Compound, Space group, Case, Method, Remark, Result
hydroxylated α-cristobalite SiO2(101) (4.9 single silanols/nm²) after adsorption of 1.2 HF/nm², -, 1.63 nm² cell, r2SCAN+rVV10, from a provisional projection, "ICOHP_avg,before of retained Si–O back bonds for surface Si that ends up bonded to 1 added F -9.00 eV; ICOHP_avg,after of retained Si–O back bonds for surface Si coordinated by 1 added F -9.24 eV"
amorphous InGaZnO4 of low density (4.75 g/cm³), -, "O atom (bonded to 1 In and 2 Ga; 3.09 Å from the defect) at interstitial H (charge -1; as a hydroxyl; nearest metals Ga at 2.5 Å, Zn at 2.7 Å, In at 2.8 Å, In at 3.1 Å and In at 3.1 Å)", LAK on r2SCAN geometries, "such values missed their lab check; a learned potential made the glass; metals trap two of the electrons, and in HSE06 such forms are almost never as stable as charge +1; includes a lasting rearrangement of the glass", ¹⁷O quadrupole coupling C_Q (eQV_zz/h) 5.57 MHz
tetragonal (P42/nmc) HfO2 with Ce on 6.25% of the cation sites, -, "clamped to the polar phase's (111) plane at +3% biaxial strain, in its own lowest orientation, one quasi-random Hf30Ce2O64 cell", r2SCAN+rVV10, "this method missed its lab check; the tetragonal cell is distorted, and is tetragonal only on average", "one third of the trace of the static dielectric tensor at fixed strain 24.4; strain-clamped static relative permittivity normal to the film, c axis at about 55° to the normal 22.8; lowest eigenvalue of the clamped static dielectric tensor 19.2; median principal value of the static relative permittivity tensor, constant strain 26.5; highest principal static relative permittivity at constant strain 27.6"
clean Ru(0001) surface, -, "bis(diethylamino)silane adsorbed on a full inhibitor layer of (dimethylamino)trimethylsilane (bound by SiMe3(NMe2) → SiC5H14N* + ½ H2; 1.9 per nm²), less one molecule per cell,, 1.57 nm² cell", transition-state theory on r2SCAN+rVV10, "not checked against measurements; the inhibitors move aside, over an unknown barrier; with estimated vibrations", "Arrhenius E_des for intact molecular desorption at 250 °C 3.89 eV; log10(A_des / s⁻¹) for molecular desorption at 250 °C 20.5; log10[k_des,mol (s⁻¹)] at 150 °C -25.8; log10[k_des,mol (s⁻¹)] at 250 °C -16.9; log10[k_des,mol (s⁻¹)] at 350 °C -10.9"
Si(111) with every top Si atom bearing a single H, -, "etch step (*Si)GeI3 + HCl(g) → *SiH + GeI3Cl(g) (HCl breaking the last Ge-Si back bond), 1.15 nm² cell", r2SCAN+rVV10, not checked against measurements, "adsorption energy of the reactant in the initial state, negative when bound -0.24 eV; energy of reaction between the separated reactants and the separated products 0.08 eV; reaction energy before product desorption, relative to the separated reactants -0.18 eV; ΔE_des of the gaseous product 0.25 eV"
monoclinic HfO2, "P21/c, No. 14", "Co_Hf, charge -2, spin 3/2, about C1 symmetry, nucleus: Co with 6 O at 2.06 to 2.29 Å, part of the defect and with the most spin", PBEsol on HSE06 geometries, "transition-metal guests' couplings missed their lab check; the orbital term is left out, and may be large", isotropic hyperfine coupling constant of ⁵⁹Co -146 MHz; axial part (A∥ − A_iso)/2 of the ⁵⁹Co hyperfine coupling 19.6 MHz
RuAl, Pm-3m, "Cu migration by the vacancy mechanism, on Ru's site, paired with a vacancy of Ru, rich limits set by the pure elements or spontaneous vacancies, ignoring other compounds", r2SCAN, this method missed its lab check; an upper bound; diffusion in real samples may be far faster, "activation energy of diffusion with equilibrium vacancies, Ru-rich 3.92 eV; activation energy of diffusion with equilibrium vacancies, Al-rich 2.50 eV"
"detachment of C2H5 from surface-bound Mo(C2H5), with both C2H5 and Mo staying adsorbed, on Mo(110)", -, -, rev-vdW-DF2, this method puts whole depositions too far uphill, energy of reaction with all species adsorbed separately -0.36 eV